With PW6B95-D3(BJ)//ωB97X-D3(BJ), we obtain for the reactant complex of the gas-phase protolysis CuCl + (CH3)2NNH2 → Cu(CH3N(CH3)NH) + HCl (singlet state) (remark: not checked against measurements) an enthalpy relative to the separated reactants at 298 K of -159.5 kJ/mol.
With ωB97M-V//ωB97X-D3(BJ) (ωB97X-V for some structures), we obtain for the reactant complex of the gas-phase oxidative addition MoCp(CO)(NO) + SiH2Cl2 → Mo(SiH2Cl)CpCl(CO)(NO) (singlet) (remark: not checked against measurements) an enthalpy relative to the separated reactants at 298 K of -176.2 kJ/mol.
Calculations on the reactant complex of the gas-phase reaction Ru(dmbd)(CO)2 + C6H5OH → RuH(OC6H5)(dmbd)(CO)2 (singlet; second reactant: a molecular model of a phenolic hydroxyl; surface modeled: an oxidised carbon mask, or a resist; dmbd: 2,3-dimethylbutadiene) with r²SCAN-D4//ωB97X-D3(BJ) (remark: not checked against measurements) yield an enthalpy relative to the separated reactants at 298 K of -71.0 kJ/mol.
Calculations on the pre-reaction complex of the gas-phase protolysis BCl3 + N2H4 → BCl2NHNH2 + HCl (singlet state) with ωB97M-V//ωB97X-D3(BJ) (remark: not checked against measurements) yield an enthalpy relative to the separated reactants at 298 K of -127.1 kJ/mol.
Calculations on the reactant complex of the gas-phase reaction Hf(CH3O)(MeCp)2(CH3) + C6H5OH → Hf(OC6H5)(MeCp)2(CH3) + CH3OH (singlet; second reactant: a molecular model of a phenolic hydroxyl; surface modeled: an oxidised carbon mask, or a resist) with r²SCAN-D4//ωB97X-D3(BJ) (remark: not checked against measurements) yield an enthalpy relative to the separated reactants at 298 K of -40.0 kJ/mol.
With PW6B95-D3(BJ)//ωB97X-D3(BJ), we obtain for the reactant complex of the gas-phase oxidative addition Mo(CH2CHCH2)Cp(CO) + CH3CH2I → Mo(CH2CHCH2)(C2H5)CpI(CO) (singlet state) (remark: not checked against measurements) an enthalpy relative to the separated reactants at 298 K of -102.6 kJ/mol.
With r²SCAN-D4//ωB97X-D3(BJ), we obtain for the product complex of the gas-phase ligand exchange Al(CH3)2Cl + SiCl4 → Al(CH3)Cl2 + SiCl3CH3 (singlet) (remark: not checked against measurements) an enthalpy relative to the separated reactants at 298 K of -124.2 kJ/mol.
Calculations on the reactant complex of the gas-phase reaction Ru(C2H5)Cp(CO) + Si(OH)(OSiH3)3 → RuH(OSi(OSiH3)3)(C2H5)Cp(CO) (singlet; second reactant: a molecular model of a lone silanol; surface modeled: silica) with PW6B95-D3(BJ)//ωB97X-D3(BJ) (remark: not checked against measurements) yield an enthalpy relative to the separated reactants at 298 K of -47.8 kJ/mol.
Calculations on the product complex of the gas-phase reaction Si(CH3)3(N(CH3)2) + Si(OCH3)(OSiH3)3 → Si(CH3)3(OCH3) + Si(OSiH3)3(N(CH3)2) (singlet; second reactant: a molecular model of a methoxy group; surface modeled: silica) with r²SCAN-D4//ωB97X-D3(BJ) (remark: not checked against measurements) yield an enthalpy relative to the separated reactants at 298 K of -31.4 kJ/mol.
Calculations on the product complex of the gas-phase protolysis Ir(acac)(cod) + CH3OH → Ir(CH3O)(cod) + Hacac (singlet; Hacac: acetylacetone (enol), acac: acetylacetonate, cod: 1,5-cyclooctadiene) with r²SCAN-D4//ωB97X-D3(BJ) (remark: not checked against measurements) yield an enthalpy relative to the separated reactants at 298 K of 49.9 kJ/mol.
Calculations on an intermediate minimum on the potential energy surface for the gas-phase ligand exchange RhCl(PF3)2 + AlH(CH3)2 → RhH(PF3)2 + Al(CH3)2Cl (2S+1 = 1, both reactant-side and product-side bonds present) with PW6B95-D3(BJ)//ωB97X-D3(BJ) (remark: not checked against measurements) yield an enthalpy relative to the separated reactants at 298 K of -244.2 kJ/mol.
Calculations on the prereaction complex for the insertion SiH3N(CH3)2(g) + SiCl2(g) → CH3N(CH3)SiH2SiHCl2(g) (singlet state) with ωB97M-V//ωB97X-D3(BJ) (remark: not checked against measurements) yield an enthalpy relative to the separated reactants at 298 K of -89.7 kJ/mol.
Calculations on the product complex (PC) of MoF6(g) + Si(NH2)4(g) → Mo(NH2)F5(g) + SiF(NH2)3(g) (singlet; second reactant: a molecular model of an amino group; surface modeled: silicon nitride) with ωB97M-V//ωB97X-D3(BJ) (remark: not checked against measurements) yield an enthalpy relative to the separated reactants at 298 K of -106.0 kJ/mol.
Calculations on the reactant complex of the gas-phase abstraction Ru(PhEt)(chd) + OH → Ru(cyclo[C(CHCH3)CHCHCHCHCH])(chd) + H2O (doublet; PhEt: ethylbenzene, chd: 1,3-cyclohexadiene) with r²SCAN-D4//ωB97X-D3(BJ) (remark: not checked against measurements) yield an enthalpy relative to the separated reactants at 298 K of -147.0 kJ/mol.
Calculations on an intermediate of the gas-phase ligand exchange Ir(Me-amd)(CO)2 + BH3 → IrH(CO)2 + BH2N(C(CH3)(NCH3))(CH3) (singlet, with both the old and the new bonds; Me-amd: N,N'-dimethylacetamidinate) with PW6B95-D3(BJ)//ωB97X-D3(BJ) (remark: not checked against measurements) yield an enthalpy relative to the separated reactants at 298 K of -228.6 kJ/mol.
Calculations on an intermediate minimum on the potential energy surface for the gas-phase ligand exchange MoF6 + BCl3 → MoClF5 + BCl2F (2S+1 = 1, both reactant-side and product-side bonds present) with PBE0-D3(BJ)//ωB97X-D3(BJ) (remark: not checked against measurements) yield an enthalpy relative to the separated reactants at 298 K of 43.0 kJ/mol.
With r²SCAN-D4//ωB97X-D3(BJ), we obtain for the MoO(CH3)Cl2···Al(CH3)2Cl product complex formed by gas-phase ligand exchange between MoOCl3 and Al(CH3)3 (doublet spin state) (remark: not checked against measurements) an enthalpy relative to the separated reactants at 298 K of -172.5 kJ/mol.
With PBE0-D3(BJ)//ωB97X-D3(BJ), we obtain for a gas-phase oxidative-addition intermediate (reactants Pt(PF3)3 + H2, product PtH2(PF3)3) (2S+1 = 1, both reactant-side and product-side bonds present) (remark: not checked against measurements) an enthalpy relative to the separated reactants at 298 K of -5.7 kJ/mol.
Calculations on an intermediate minimum on the potential energy surface for the gas-phase ligand exchange SnCl2 + AlH3 → SnHCl + AlH2Cl (2S+1 = 1, both reactant-side and product-side bonds present) with ωB97M-V//ωB97X-D3(BJ) (remark: not checked against measurements) yield an enthalpy relative to the separated reactants at 298 K of -129.4 kJ/mol.
Calculations on the product complex of the gas-phase abstraction MoH2Cp2 + H → MoHCp2 + H2 (doublet spin state) with PBE0-D3(BJ)//ωB97X-D3(BJ) (remark: not checked against measurements) yield an enthalpy relative to the separated reactants at 298 K of -145.5 kJ/mol.
With PW6B95-D3(BJ)//ωB97X-D3(BJ), we obtain for the reactant complex of the gas-phase reaction Al(CH3CH(CH3)O)(CH3)2 + cyclo[OSiH2OSiH2OSiH2OSiH2] → Al(OSiH2OSiH2OSiH2OSiH2OCH(CH3)2)(CH3)2 (singlet; second reactant: a molecular model of a siloxane ring of four Si; surface modeled: silica) (remark: not checked against measurements) an enthalpy relative to the separated reactants at 298 K of -81.5 kJ/mol.
Calculations on an intermediate of the gas-phase silylation Ir(acac)(CO)2 + Si2H6 → Ir(SiH3)(CO)2 + SiH3OC(CH3)(CHC(CH3)(O)) (singlet, whose only reacting bonds are the old Ir-O and the new Ir-Si; acac: acetylacetonate) with PBE0-D3(BJ)//ωB97X-D3(BJ) (remark: not checked against measurements) yield an enthalpy relative to the separated reactants at 298 K of -61.7 kJ/mol.
With r²SCAN-D4//ωB97X-D3(BJ), we obtain for the prereaction complex for the insertion SiH(CH3)3(g) + SiH2(g) → CH3Si(CH3)2SiH3(g) (singlet state) (remark: not checked against measurements) an enthalpy relative to the separated reactants at 298 K of -88.2 kJ/mol.
With ωB97M-V//ωB97X-D3(BJ), we obtain for the IrClF5···AlCl2F product complex formed by gas-phase ligand exchange between IrF6 and AlCl3 (S = 3/2) (remark: not checked against measurements; strong spin-orbit coupling is left out) an enthalpy relative to the separated reactants at 298 K of -185.5 kJ/mol.
Calculations on an intermediate of the gas-phase ligand exchange ZrF4 + BH3 → ZrHF3 + BH2F (singlet, with both the old and the new bonds) with PW6B95-D3(BJ)//ωB97X-D3(BJ) (remark: not checked against measurements) yield an enthalpy relative to the separated reactants at 298 K of -71.9 kJ/mol.
Calculations on the reactant complex of the gas-phase ligand exchange SiH2Cl2 + AlI3 → SiH2ClI + AlClI2 (singlet) with PBE0-D3(BJ)//ωB97X-D3(BJ) (remark: not checked against measurements) yield an enthalpy relative to the separated reactants at 298 K of -38.0 kJ/mol.
Calculations on the product complex of the gas-phase ligand exchange Ir(acac)(cod) + SiH2Cl2 → Ir(cod)Cl + SiH2ClOC(CH3)(CHC(CH3)(O)) (singlet; acac: acetylacetonate, cod: 1,5-cyclooctadiene) with ωB97M-V//ωB97X-D3(BJ) (remark: not checked against measurements) yield an enthalpy relative to the separated reactants at 298 K of -45.0 kJ/mol.
With PBE0-D3(BJ)//ωB97X-D3(BJ), we obtain for the RhI(CO)2···SiH2ClI product complex formed by gas-phase ligand exchange between RhCl(CO)2 and SiH2I2 (singlet state) (remark: not checked against measurements) an enthalpy relative to the separated reactants at 298 K of -136.3 kJ/mol.
With r²SCAN-D4//ωB97X-D3(BJ), we obtain for the Si(CH3)3(OCH3)···SiF(OH)(OSiH3)2 pre-reactive complex leading to Si(CH3)3(OSiF(OSiH3)2) + CH3OH in the gas phase (singlet; second reactant: a molecular model of a silanol beside a fluoride; surface modeled: silica) (remark: not checked against measurements) an enthalpy relative to the separated reactants at 298 K of -41.6 kJ/mol.
With PBE0-D3(BJ)//ωB97X-D3(BJ), we obtain for the reactant complex of the gas-phase reaction Al(CH3CH(CH3)O)(CH3)2 + Si(O)(OSiH3)3 → Al(CH3C(CH3)O)(CH3)2 + Si(OH)(OSiH3)3 (doublet; second reactant: a molecular model of a non-bridging oxygen, which is an Si-O radical; surface modeled: silica) (remark: not checked against measurements) an enthalpy relative to the separated reactants at 298 K of -279.4 kJ/mol.
Calculations on the reactant complex of the gas-phase abstraction Si(CH3)3(N(CH3)2) + OH → Si(CH3)3(N(CH2)(CH3)) + H2O (doublet spin state) with ωB97M-V//ωB97X-D3(BJ) (remark: not checked against measurements) yield an enthalpy relative to the separated reactants at 298 K of -33.7 kJ/mol.
Calculations on the reactant complex of the gas-phase oxidative addition CoCp(CO) + H2O → CoHCp(OH)(CO) (2S+1 = 3) with r²SCAN-D4//ωB97X-D3(BJ) (remark: not checked against measurements) yield an enthalpy relative to the separated reactants at 298 K of -31.0 kJ/mol.